{"compound": "amorphous In-Ga-Zn oxide (In:Ga:Zn = 1:3:6)", "system": "O atom (bonded to 2 Ga and 1 Zn; to 1 In and 2 Ga without the defect; 3.66 Å from the defect) at interstitial H (charge -1; as a hydroxyl; nearest metals Zn at 2.4 Å, Zn at 2.4 Å, In at 2.6 Å, Zn at 2.7 Å and Zn at 2.7 Å)", "method": "r2SCAN meta-GGA", "remark": "such values missed their lab check; a learned potential made the glass; metals trap two of the electrons, and in HSE06 such forms are almost never as stable as charge +1", "¹⁷O NMR quadrupolar coupling parameter C_Q [MHz]": 4.90, "quadrupolar asymmetry parameter ηQ": 0.55}
{"compound": "α-quartz SiO2(0001) with a silanol number of 9.7 OH/nm² (all geminal)", "system": "etch step (*O)Si(OH)3 + H2O(g) → *OH + Si(OH)4(g) (H2O breaking the last Si-O back bond, with a neighbouring group of the surface as the proton's relay; once the site has reacted with 1 H2O), 1.44 nm² cell", "method": "r2SCAN+rVV10", "lower bound on the imaginary frequency of the transition state [cm^-1]": 319}
{"compound": "a-TiO2 (4.1 OH/nm²)", "system": "reaction O-H* + MoCl5 → O-MoCl4* + HCl at a full inhibitor layer of trimethoxy(propyl)silane (bound by Si(nPr)(OMe)3 + H* → SiC5H13O2* + CH4O; 2.0 per nm²), less one molecule per cell,, 1.46 nm² cell, gas at 10 Pa", "method": "transition-state theory on HSE06-D3(BJ)//r2SCAN+rVV10", "remark": "not checked against measurements; one patch of a glass that a learned potential made; with estimated vibrations", "log10 of the net rate per site in s⁻¹ at 250 °C, ignoring competing reactions": 2.7, "log10 of the net rate per site in s⁻¹ at 400 °C, ignoring competing reactions": 3.2, "log10 of the net rate per site in s⁻¹ at 550 °C, ignoring competing reactions": 2.5}
{"compound": "amorphous InGaZnO_x (In/Ga/Zn molar ratio 5/1/3)", "system": "O atom (bonded to 2 In and 1 Zn; 3.91 Å from the defect) at interstitial H (charge -1; as H on metal; nearest metals In at 1.8 Å, Ga at 2.0 Å, Ga at 2.6 Å, Zn at 2.8 Å and In at 3.4 Å)", "method": "HSE06 on r2SCAN geometries", "remark": "such values missed their lab check; a learned potential made the glass; usually not the lowest form at this charge", "¹⁷O NMR quadrupolar coupling parameter C_Q [MHz]": 4.00}
{"compound": "the gas-phase dissociation GaHEt2 → GaHEt + C2H5", "method": "r2SCAN-D4//ωB97X-D3(BJ)", "remark": "not checked against measurements", "ΔE_diss(0 K) [eV]": 2.72}
{"compound": "gas-phase reaction Rh(EtCp)(CO)2 → Rh(CO)2 + EtCp", "method": "a collision-limit estimate on ωB97M(2)//PBE0-D3(BJ) with Lindemann falloff", "remark": "not checked against measurements; far from the other functionals", "log10 of the upper limit to the rate constant in s⁻¹ at 300 °C in 100 Pa of N2": -16.7}
{"compound": "bare Ru(0001)", "system": "Ta atom (bonded to 5 F, and to Ru of the surface) of intact adsorbed TaF5, coverage 0.99 per nm²", "method": "PBEsol ΔSCF on r2SCAN+rVV10 geometries", "remark": "its lab check passed, but had no case like this; its calibration, in a metal, may not carry over; less sure for a transition metal in a compound", "Ta 4f7/2 core-level binding energy relative to EF (calibrated against one experimental peak) [eV]": 25.37}
{"compound": "single Cu adatom at an Mn-substituted B-type step of Cu(111), with every second edge atom replaced by Mn", "method": "transition-state theory on r2SCAN+rVV10 with PBEsol's prefactor", "remark": "this method missed its lab check on barriers; the added element's arrangement is assumed; only a scale, as the barrier is under 3 kT", "terrace diffusion hop rate per path at 100 °C [s⁻¹]": 1.6e+11, "terrace diffusion hop rate per path at 250 °C [s⁻¹]": 3.2e+11, "terrace diffusion hop rate per path at 400 °C [s⁻¹]": 4.8e+11}
{"compound": "ionizing electron–MoCl3(NH2) collision producing MoCl3 + NH2⁺ + 2e in the gas phase", "method": "PBE0-D3(BJ)//ωB97X-D3(BJ)", "remark": "not checked against measurements", "minimum energy thermochemically required for the reaction at 0 K [eV]": 14.13}
{"compound": "EtNH2 adsorbed on bare Si(100), with buckled dimers (p(2×2))", "system": "coverage 0.85 per nm², intact", "method": "r2SCAN+rVV10", "shortest bond from adsorbate N to surface Si [angstrom]": 1.93, "maximum change in C–N bond length upon adsorption [angstrom]": 0.029}
{"compound": "polar orthorhombic (Pca21) Hf0.5Zr0.5O2 with Zn on 3.12% of the cation sites and compensating vacancies on 1.56% of the O sites", "system": "(001) film at -2% biaxial strain, one quasi-random Zr16Hf15ZnO63 cell", "method": "r2SCAN meta-GGA", "remark": "not checked against measurements", "lattice parameter a [angstrom]": 5.155, "b-axis lattice parameter [angstrom]": 4.948, "lattice constant c [angstrom]": 5.156}
{"compound": "bare Mo(110)", "system": "Si atom (bonded to 2 H and 2 Cl, and to 3 Mo of the surface) of intact adsorbed SiH2Cl2, coverage 0.89 per nm²", "method": "r2SCAN+rVV10", "remark": "at best metastable, as a reacted form is lower", "internuclear distance of the silicon-hydrogen bond [angstrom]": 1.72, "min. Si-Cl bond distance [angstrom]": 2.06, "longest Si–Cl bond length [angstrom]": 2.26, "smallest r(Si–Mo) to a substrate atom [angstrom]": 2.49, "d_max(Si–Mo_surf) [angstrom]": 2.86, "height above the topmost non-hydrogen atom of the adsorbate-free surface [angstrom]": 2.0}
{"compound": "wurtzite GaN", "space_group": "P63mc", "system": "Sc on Ga's site next to a vacancy of Ga, in the lowest form on its migration path", "method": "GGA-PBEsol", "remark": "a rival form or path lies close; not checked against measurements", "min eig(Pij), elastic dipole tensor, q = -3, EF − E_VBM = 0 (positive for expansion) [eV]": 8.3, "median eigenvalue of Pij for q = -3 and EF = Ev (positive = lattice expansion) [eV]": 10.7, "largest principal elastic dipole component, q = -3, Fermi level referenced to and set at the VBM (positive sign for lattice dilation) [eV]": 10.8}
{"compound": "isolated neutral Nb–Ta atom pair", "system": "lowest electronic state found, spin-unrestricted", "method": "scalar-relativistic r2SCAN", "remark": "spin-contaminated, so the true ground state's may differ", "net number of unpaired electrons at 2 Å": 0.00}
{"compound": "Ga1 Pd1 Sc1", "space_group": "Pnma", "system": "r2SCAN structure, axes b < a < c", "method": "PBEsol + Boltzmann transport with a constant mean free path", "remark": "the same calculation in r2SCAN missed its lab check; so anisotropic that a polycrystal's value can lie far from the mean", "apparent charge-carrier density from the modulus of the mean Hall constant at 295 K [×10²² cm⁻³]": 7.23, "Hall mobility μH at 295 K per nanometer of mean free path [cm²/Vs]": 0.660}
{"compound": "Hf0.5Zr0.5O2:Y (6.25 cat%) in the monoclinic P21/c phase with compensating V_O on 1.56% of sites", "system": "clamped to the polar phase's (001) plane at -1% biaxial strain, in its own lowest orientation, one quasi-random Hf15Zr15Y2O63 cell", "method": "r2SCAN meta-GGA", "remark": "not checked against measurements", "theoretical band gap (counting any defect levels) [eV]": 4.23}
{"compound": "Ni(Me-AMD)2/Si2H6 thermal ALD process for NiSi2 on Si-terminated NiSi2(111)", "system": "doses: 10 Pa for 2 s then 100 Pa for 10 s, with 5 s purges, Me-amd: N,N'-dimethylacetamidinate", "method": "a mean-field microkinetic model on RPBE//rev-vdW-DF2 (worse than guessing on published processes)", "remark": "this model missed its lab check; growth from the precursor alone may be false; the precursor already loosens a ligand as it lands; the model has no sink for the precursor's carbon, so any that stays limits growth; saturation is unsure, as dense layers rebuild the surface; no growth of NiSi2, with solid Si3N4 favoured; that may be false, as this functional puts deposition too far uphill", "net Ni atom uptake per ALD cycle at 100 °C [atoms/nm²]": 0.00, "net Si atom uptake per ALD cycle at 100 °C [atoms/nm²]": 0.00}
{"compound": "bare W(110) slab", "system": "reaction Hf(OtBu)4 → C16H35HfO4* + H* (by C-H scission; Hf(OtBu)4 = tetrakis(tert-butoxo)hafnium) at a full inhibitor layer of acetylacetone (enol) (bound by Hacac → C5H7O2* + ½ H2; 2.7 per nm²), less one molecule per cell,, 1.48 nm² cell, gas at 10 Pa", "method": "transition-state theory on rev-vdW-DF2//r2SCAN+rVV10", "remark": "not checked against measurements; its electronic state is in doubt; with estimated vibrations", "activation energy for reaction out of the adsorbed state from the Arrhenius equation at 250 °C [eV]": 0.39, "log10 of the first-order rate constant for reaction of the adsorbed species, in s⁻¹, at 250 °C": 6.0}
{"compound": "uncovered Ir(111) surface", "system": "reaction Cl* + H* → HCl (ligand's removal by adsorbed hydrogen; following HCl → Cl* + H*), 1.02 nm² cell", "method": "r2SCAN+rVV10", "ΔE_ZPE of activation [eV]": -0.07, "difference in zero-point energy between the separated products and the reactant state (products minus reactant) [eV]": -0.04}
{"compound": "In3AlAs4", "space_group": "P-43m", "system": "Sb on Al's site, an ordered alloy", "method": "r2SCAN+rVV10 with HSE06 band edges", "upper limit of the stable charge-state range [e]": 2, "q_min (lowest stable charge state) [e]": 0.00}
{"compound": "amorphous InGaZnO_x (In/Ga/Zn molar ratio 1/3/2)", "system": "Zn atom (neighbours O at 1.92, 1.96 and 1.98 Å; H at 1.76 Å; nearest metal Ga at 2.96 Å; 1.76 Å from the defect) at interstitial H (charge -1; as H on metal; nearest metals Zn at 1.8 Å, In at 1.8 Å, Ga at 2.6 Å, Zn at 2.9 Å and Zn at 3.0 Å)", "method": "LAK ΔSCF on r2SCAN geometries", "remark": "not checked against measurements; a learned potential made the glass; usually not the lowest form at this charge; without the cell's charged background, about 0.2 eV higher per unit of positive charge", "EB(Zn 2p) − ⟨EB(Zn 2p, defect-free film)⟩ [eV]": -0.27}
{"compound": "Er-doped tetragonal (P42/nmc) ZrO2 with Er on 6.25% of cation sites and compensating vacancies on 1.56% of O sites", "system": "clamped to the polar phase's (111) plane at 0% biaxial strain, in its own lowest orientation, one quasi-random Zr30Er2O63 cell", "method": "r2SCAN+rVV10", "remark": "not checked against measurements", "average ion-clamped dielectric constant ε∞": 5.03}
{"compound": "polar orthorhombic (Pca21) ZrO2 with Y on 6.25% of the cation sites and compensating vacancies on 1.56% of the O sites", "system": "(001) film at -2% biaxial strain, one quasi-random Zr30Y2O63 cell, single domain, axis 1 the long one and 3 along the polarization as counted from fluorite", "method": "DFT-LDA", "remark": "not checked against measurements; functionals disagree widely", "clamped-film piezoelectric coefficient d33,f along the film normal [pm/V]": -2.81}
{"compound": "gas-phase dissociation WCl5(OMe2)⁺ → WCl4(OMe2) + Cl⁺", "method": "ωB97M-V//ωB97X-D3(BJ)", "remark": "not checked against measurements; far from the other functionals", "dissociation energy at 0 K [eV]": 7.33}